gamma''-NbNi3 in I4/mmm, +1% uniaxial strain along [001] by PBEsol => wavenumber of the lowest-lying optical phonon at the Brillouin zone centre (negative if imaginary) 177.2 1/cm
Sr2In2O2Te3 in C2/m, on the lattice of Sr2Bi2O2Te3 by r2SCAN => wavenumber of the lowest-lying optical phonon at the Brillouin zone centre (negative if imaginary) -45.63 1/cm
tetragonal VLaO4 in I41/amd, under 1.5 GPa by r2SCAN => wavenumber of the lowest-lying optical phonon at the Brillouin zone centre (negative if imaginary) 71.49 1/cm, orientationally averaged electronic relative permittivity εr,∞ 3.941, polarization-averaged long-wavelength refractive index 1.985, linear birefringence (e-ray index minus o-ray index) 0.201
Cd3HgS3Te in Pmm2 by PET-MAD-S 1.6 (machine-learned potential) => wavenumber of the lowest-lying optical phonon at the Brillouin zone centre (negative if imaginary) 24.92 1/cm
Zn2Mg2S3Te in Amm2 by HSE06 => wavenumber of the lowest-lying optical phonon at the Brillouin zone centre (negative if imaginary) 53.99 1/cm
ZnSr2 in I4/mmm by SevenNet-l3i5 (machine-learned potential) => wavenumber of the lowest-lying optical phonon at the Brillouin zone centre (negative if imaginary) 61.97 1/cm
Zn3Hg2S3Te2 in R3m by PBEsol => wavenumber of the lowest-lying optical phonon at the Brillouin zone centre (negative if imaginary) 16.07 1/cm
Pt3Rh in Pm-3m by LDA => wavenumber of the lowest-lying optical phonon at the Brillouin zone centre (negative if imaginary) 134.0 1/cm
Zn3VNb2Ti6 in Cmmm, (001) biaxial strain, ε = -1.2% by PET-OMat-S (machine-learned potential) => wavenumber of the lowest-lying optical phonon at the Brillouin zone centre (negative if imaginary) 55.23 1/cm
MgGeN2O8 in C2/m by r2SCAN => wavenumber of the lowest-lying optical phonon at the Brillouin zone centre (negative if imaginary) -288.8 1/cm, orientationally averaged electronic relative permittivity εr,∞ 3.659, polarization-averaged long-wavelength refractive index 1.913
NiAs-type CuSn, (10-10) biaxial strain, ε = +2.4% by optB88-vdW => wavenumber of the lowest-lying optical phonon at the Brillouin zone centre (negative if imaginary) 87.76 1/cm
Al3GaP2Sb2 in P-4m2 by PBEsol => wavenumber of the lowest-lying optical phonon at the Brillouin zone centre (negative if imaginary) 49.75 1/cm
δ′-NbN in P63/mmc, +1.6% uniaxial strain along [0001], other dimensions held by LDA => wavenumber of the lowest-lying optical phonon at the Brillouin zone centre (negative if imaginary) 181.2 1/cm
Al4Cu3Rh in P4/mmm by PBEsol => wavenumber of the lowest-lying optical phonon at the Brillouin zone centre (negative if imaginary) 93.52 1/cm
Ti2HfS5Se in P3m1 by rVV10 => wavenumber of the lowest-lying optical phonon at the Brillouin zone centre (negative if imaginary) 23.11 1/cm
CuF3 in R-3c, +2.4% equibiaxial strain in (10-10), other strain components zero by PET-OMAD-S+D3(BJ) (machine-learned potential) => wavenumber of the lowest-lying optical phonon at the Brillouin zone centre (negative if imaginary) 101.2 1/cm
GeSi5 in P3m1, under 1.5 GPa by r2SCAN => wavenumber of the lowest-lying optical phonon at the Brillouin zone centre (negative if imaginary) 89.54 1/cm, Tr(κL)/3 at 300 K 75.30 W m⁻¹ K⁻¹, lattice thermal conductivity perpendicular to the c axis at 300 K 84.76 W m⁻¹ K⁻¹, Tr(κL)/3 at 300 K with zero isotopic mass variance 85.37 W m⁻¹ K⁻¹
Al4P3Sb in R3m by r2SCAN => wavenumber of the lowest-lying optical phonon at the Brillouin zone centre (negative if imaginary) 59.02 1/cm, Tr(κL)/3 at 300 K 34.50 W m⁻¹ K⁻¹, lattice thermal conductivity perpendicular to the c axis at 300 K 44.72 W m⁻¹ K⁻¹, Tr(κL)/3 at 300 K with zero isotopic mass variance 34.87 W m⁻¹ K⁻¹
CdRu2Hf in P4/mmm by PBEsol => wavenumber of the lowest-lying optical phonon at the Brillouin zone centre (negative if imaginary) 68.32 1/cm
Sc2CdS4 in P-42m by r2SCAN => wavenumber of the lowest-lying optical phonon at the Brillouin zone centre (negative if imaginary) 70.42 1/cm, orientationally averaged electronic relative permittivity εr,∞ 4.896, polarization-averaged long-wavelength refractive index 2.213, linear birefringence (e-ray index minus o-ray index) -0.063
rhombohedral MoS2 by r2SCAN+D3(BJ) => wavenumber of the lowest-lying optical phonon at the Brillouin zone centre (negative if imaginary) 289.4 1/cm
MoMgSrCdO6 in F-43m by r2SCAN+D3(BJ) => wavenumber of the lowest-lying optical phonon at the Brillouin zone centre (negative if imaginary) -266.5 1/cm, linear birefringence (e-ray index minus o-ray index) 0.000
MoTa2Si in Ama2 by PET-MAD-S 1.6 (machine-learned potential) => wavenumber of the lowest-lying optical phonon at the Brillouin zone centre (negative if imaginary) 112.9 1/cm
PbSn3Rh2 in Fmm2 by PET-OMat-S (machine-learned potential) => wavenumber of the lowest-lying optical phonon at the Brillouin zone centre (negative if imaginary) 66.03 1/cm
Sn4RuP4 in P1 by PBEsol => wavenumber of the lowest-lying optical phonon at the Brillouin zone centre (negative if imaginary) 86.07 1/cm
CuAuCa2 in Fm-3m by PBEsol => wavenumber of the lowest-lying optical phonon at the Brillouin zone centre (negative if imaginary) 59.47 1/cm, λe-ph 0.398, electron mean free path at 300 K 7.716 nm
Al3AgTi2 in R-3m by HSE06 => wavenumber of the lowest-lying optical phonon at the Brillouin zone centre (negative if imaginary) 93.96 1/cm
Cd5STe4 in R3m, -1.6% axial strain in the [1-100] direction by HSE06 => wavenumber of the lowest-lying optical phonon at the Brillouin zone centre (negative if imaginary) 22.08 1/cm
MgTe in F-43m, +0.8% biaxial strain in the (001) plane by PBEsol => wavenumber of the lowest-lying optical phonon at the Brillouin zone centre (negative if imaginary) 234.9 1/cm, orientationally averaged electronic relative permittivity εr,∞ 5.585, Tr(κL)/3 at 300 K 11.38 W m⁻¹ K⁻¹, lattice thermal conductivity perpendicular to the c axis at 300 K 11.19 W m⁻¹ K⁻¹, κph ∥ c at 300 K 11.76 W m⁻¹ K⁻¹, Tr(κL)/3 at 300 K with zero isotopic mass variance 11.74 W m⁻¹ K⁻¹
Na2CuAsTe4 in I-42m by r2SCAN => wavenumber of the lowest-lying optical phonon at the Brillouin zone centre (negative if imaginary) 34.59 1/cm
Tl2Ga2Se3Te in R3m, +1.6% biaxial strain in the (0001) plane by PET-OMat-S+D3(BJ) (machine-learned potential) => wavenumber of the lowest-lying optical phonon at the Brillouin zone centre (negative if imaginary) 19.49 1/cm
W3Si4 in I4/mmm, +3.38% shear strain between [110] and [001] by PBEsol => wavenumber of the lowest-lying optical phonon at the Brillouin zone centre (negative if imaginary) 127.2 1/cm